Mg-Ag-Cu-In compound MgAgCuIn (F4̄3m, No. 216), (110) surface, d_slab = 6.9 Å by r2SCAN (remark: doubtful) => density of states within about 0.2 eV of the Fermi energy 0.324 states/eV per atom
HfTiVSe₆ (hafnium titanium vanadium selenide) (Cm, No. 8), two-dimensional structure, 2-layer by r2SCAN+D3(BJ) => density of states within about 0.2 eV of the Fermi energy 0.347 states/eV per atom, spin polarization near the Fermi level 68.33 %, largest single-site spin moment (m_max) 1.433 μB